DFT results

1. CH3Cl3Te (P21/c): r2SCAN+rVV10 upper limit of the phonon spectrum 3182 1/cm
2. BiAgSr2O6 (P2_1/c, no. 14), temp. 300 K: DFT-r2SCAN phononic part of the thermal conductivity for heat flow along the crystallographic a axis 5.3 W/(m·K), κ_lat (b axis) 4.8 W/(m·K), κ_lat (c axis) 4.0 W/(m·K)
3. SnSrTeO6 (P312, no. 149): DFT-r2SCAN maximum longitudinal piezoelectric modulus e 0.17 C/m2, largest longitudinal piezoelectric modulus d 1.4 pC/N, max. piezo charge constant d (shear mode) 2.8 pC/N, absolute value of the hydrostatic piezoelectric charge coefficient 0.0 pC/N, maximum g_33 over all directions 16.2 mV m/N, largest squared electromechanical coupling coefficient for thickness vibration 0.1 %
4. norrishite (Mn2LiKSi4O12), temp. 600 K: r2SCAN+U median v_g of heat-carrying phonons along the κ_max direction 3.4 km s⁻¹, median relaxation time of heat-carrying phonons along the highest-κ direction 0.55 ps